FE o-phase HfO$_2$ (Pca2_1) containing clusters of adjacent substitutional Y atoms (12.5% of cations) and compensating O vacancies (3.12% of O sites), fully relaxed Hf$_{28}$Y$_4$O$_{62}$ supercell, single-domain, x_1 along the long axis and x_3 along P, with P referenced to fluorite | HSE06 (remark: not checked against measurements; functionals disagree widely) | piezoelectric modulus d$_{33}$: 2.0 pm/V | d$_{33}$,f of a substrate-clamped film along the c axis: 1.14 pm/V
diamond cubic Si in Fd$\bar{3}$m, #227, migration of the Te$_{\mathrm{Si}}$–v$_{\mathrm{Si}}$ pair, path: the lowest for long-range travel, charge 0 | HSE06 (remark: a change of spin could lower the barrier) | diffusion barrier: 2.11 eV
Aurivillius-phase SrBi2Ta2O9 in Cmc21, Ga on Bi's site | DD-RSH-CAM (remark: a further charge may be stable; a charge may not be stable; a lower state may be missing) | lowest thermodynamically stable charge state: -2 e
interstitial nickel within the layer of free-standing single-layer 1T-SnS$_2$ | dielectric-dependent range-separated hybrid r²SCAN (remark: the same atoms are lower as another defect; a charge between them is left out, and may be lower; such values missed their lab check) | E(2+/0) - E$_{VBM}$: 1.14 eV | E$_{CBM}$ - E(2+/0): 2.44 eV | (+2/0) charge transition level relative to the vacuum level: -6.88 eV
surface reaction AlH(CH$_2$CHCH$_2$)_ads → Al(CH$_2$CHCH$_2$)_ads + H_ads on RhAl(110), Al/Rh termination | r²SCAN+rVV10//rev-vdW-DF2 (remark: the same calculation in rev-vdW-DF2 missed its lab check) | activation energy from the adsorbed reactant: 0.04 eV
atomic N on the Rh(111) surface, the most weakly bound atom of an adsorbed layer of 10.6 N atoms/nm² (6 per cell), with the others left on the surface, most stable site | rev-vdW-DF2 (remark: metastable, as a structure with two adatoms bonded lies lower) | N height above the topmost atoms of the clean surface: 1.32 angstrom | minimum N–Rh interatomic distance: 1.89 angstrom | distance d_N–N to the nearest neighbouring N of the overlayer: 2.69 angstrom | Bader charge on N: -0.56 e
ordered Hf$_{0.5}$Zr$_{0.5}$O$_2$ in Pc, #7, Na interstitial (Na$_{\mathrm{i}}$), atomically ordered alloy, minimum-energy site along the migration pathway | r²SCAN (remark: a rival form or path lies close; not checked against measurements) | P$_{min}$ (q = +1, E$_F$ at VBM), lowest principal value of the elastic dipole tensor P$_{ij}$ (P > 0 for expansion): 13.3 eV | median eigenvalue of P$_{ij}$ for q = +1 and E$_F$ = E$_v$ (positive = lattice expansion): 13.5 eV | maximum eigenvalue of the elastic dipole tensor P$_{ij}$ for q = +1 and E$_F$ = E$_{VBM}$ (positive = expansive): 19.9 eV
nitrogen incorporated in place of oxygen in the amorphous InGaZnO$_4$ network, O site with d(O–Zn) = 1.97 Å and d(O–In) = 2.06, 2.20, 2.21 Å in the defect-free cell | HISS (remark: a learned potential made the glass; not checked against measurements, and a related check on crystals missed; a single hole may be bound too weakly; one site in one model) | E$_{CBM}$ - E(1+/0): 2.31 eV | E$_{CBM}$ - E(0/1-): 1.48 eV | E(1+/0) - E$_{VBM}$: 0.96 eV | E(0/1-) - E$_{VBM}$: 1.79 eV
superlattice of alternating rutile TiO$_2$ and GeO$_2$ layers in the (001) orientation, (m, n) = (2, 1) cation layers, stress σ = 0, space group P21/c | r²SCAN+rVV10 (remark: not checked against measurements) | average Ti–ligand bond length: 1.954 angstrom | smallest nearest-neighbor distance around Ti: 1.929 angstrom | effective coordination number of Ti: 6 | maximum Ti displacement from the ideal position: 0.03 angstrom | average Ge–ligand bond length: 1.894 angstrom | smallest nearest-neighbor distance around Ge: 1.882 angstrom
gas-phase formation of Pt(CH$_2$CHCH$_2$)(NH$_2$NH) and CH$_3$CHCH$_2$ from Pt(CH$_2$CHCH$_2$)$_2$ and N$_2$H$_4$ by protonolysis | ωB97X-D3(BJ) | entropy of activation at 298 K and 1 bar (singlet pathway, from separated reactants): -158.6 J/(mol K) | vibrational zero-point component of Δ‡H on the singlet PES referenced to the separated reactants: -6.9 kJ mol⁻¹
wurtzite GaN alloyed with Sr and Hf at 4.17% and 4.17% of the cation sites, respectively, cell and ions relaxed to zero stress, single Ga$_{44}$Sr$_2$Hf$_2$N$_{48}$ SQS cell | r²SCAN+rVV10 (remark: not checked against measurements) | ε$_⊥$(0) relative to c at fixed strain: 10.06 | static k value along c at fixed strain: 11.52
breakdown of CHCHC already adsorbed on N/Ti-terminated TiN(100) into CHC* and CH* | RPBE//rev-vdW-DF2 | activation energy from the adsorbed reactant: 1.85 eV
OH-terminated a-SiO$_2$, 4.1 OH/nm², etch step (*O)3Si(OH) + HF(g) → (*O)2SiF(OH) + *OH (HF breaking the Si-O back bond), one Si at the site coordinated before the step to O at 1.59, 1.61, 1.64 and 1.65 Å, 1.45 nm² simulation cell | ωB97M-V//r²SCAN+rVV10 with a CCSD(T) cluster correction (remark: not checked against measurements; one patch of a glass that a learned potential made; one site of one small amorphous model; the surface is metastable, as it has a lower form) | initial-state adsorption energy E$_{ads}$ (negative values indicate binding): -0.60 eV | ΔE from the separated reactants to the product: -0.11 eV
amorphous In-Ga-Zn oxide (In:Ga:Zn = 5:1:3), metal atom (of those within 4 Å) whose 1s level changes most at interstitial H (charge +1) | r²SCAN ΔSCF (remark: not checked against measurements; a learned potential made the glass; some sites include a lasting rearrangement of the glass) | dispersion (1 s.d.) of indium 3d core-level shifts among the 8 such sites occupied by indium: 0.26 eV
gas-phase dissociative electron attachment e⁻ + InCl2(OPh) → InCl(OPh) + Cl⁻ | r²SCAN-D4//ωB97X-D3(BJ) (remark: not checked against measurements) | thermochemical threshold at 0 K: -0.03 eV
wurtzite Al$_{0.75}$Sc$_{0.25}$N with 8.33% Y on the cation sublattice, (0001) film, +2% biaxial strain, one Al$_{32}$Sc$_{12}$Y$_4$N$_{48}$ SQS, single-domain | r²SCAN+rVV10 (remark: this method missed its lab check) | clamped-film piezoelectric coefficient d$_{33}$,f along the film normal: 15.49 pm/V